First-principles data

compound  system  method  remark  log10 of the rate constant (s⁻¹) for reaction from the adsorbed state at 300 °C  log10 of the rate constant (s⁻¹) for reaction from the adsorbed state at 400 °C
(0001) surface of β-Si3N4 covered with NH2 (6.0 nm⁻²) and NH (6.0 nm⁻²)  reaction N-SiHCl2* + NH2 → N-SiCl2* + NH3 (hydrogen abstraction by a radical; following N-H* + SiHCl3 → N-SiHCl2* + HCl; the grafted Si is bonded to one NH of the surface), cell area 1.50 nm²  transition-state theory on HSE06-D3(BJ)//r²SCAN+rVV10 with a ωB97M-V cluster correction  not checked against measurements  9.7  10.0